| Formula | Functional | Result |
|---|---|---|
| P63mc CdS(10-10) on Immm CsO(013), fit 2 | r²SCAN+rVV10 with HSE06 band edges | valence band offset (CdS relative to CsO) -1.70 eV; conduction band offset (CdS relative to CsO) -2.73 eV |
| HfW₂(111)/MnPS₃(001) interface | r²SCAN+rVV10 | shortest interatomic distance across the interface 2.33 Å; interface dipole potential step ΔV -1.63 eV |